Co3Si, (100) film, about 8 Å thick, with Rh for the outermost Co
functional: PBEsol
magnetization M: 0.32 μ_B/atom

MnCuGa (space group P-6m2), (11-20) face, 8.1 Å film
functional: PBEsol
magnetization M: 1.05 μ_B/atom

Ni8Sb (space group I4/mmm), (001) surface, 3.6 Å film
functional: r2SCAN
magnetization M: 0.54 μ_B/atom

HfTi2Al2, (100)-oriented film, about 7 Å thick (on the ordered crystal's own axes), with Mg for the outermost Al
functional: MS1
remark: doubtful
magnetization M: 0.32 μ_B/atom

Pt2Ni (space group I4/mmm)
functional: HSE06
magnetization M: 0.57 μ_B/atom

Yb2GdIn3 (space group P-3m1)
functional: PBEsol
magnetization M: 1.21 μ_B/atom

TaMoCo5Pt (space group P1)
functional: PBEsol
magnetization M: 0.22 μ_B/atom

YMn2Ge2 (space group I4/mmm)
functional: BEEF-vdW
magnetization M: 0.78 μ_B/atom

AmOCl (space group P4/nmm)
functional: PBEsol
magnetization M: 2.00 μ_B/atom

YMoO3 (space group Pnma)
functional: HSE12s
remark: not the ground state
magnetization M: 0.60 μ_B/atom

FeCo2B (space group Pna21)
functional: PBEsol
magnetization M: 1.03 μ_B/atom

Fe2PtPdNi2 (space group P4/mmm), (1 0 1) face, 7.7 Å film
functional: HSE12s
remark: doubtful: the run may have ended in a false, metastable or unconverged electronic or spin state
magnetization M: 1.59 μ_B/atom